Computed values

reaction Al(N(CH3)2)2(dmap)* → Al(N(CH3)2)(dmap)* + N(CH3)2* on Al/Ni-terminated NiAl(110), dmap: 1-dimethylamino-2-propoxide by r2SCAN+rVV10//rev-vdW-DF2 (remark: the same calculation in rev-vdW-DF2 missed its lab check) => E_a from the adsorbed reactant 0.48 eV, transition-state energy referenced to the vapor-phase reactant -2.19 eV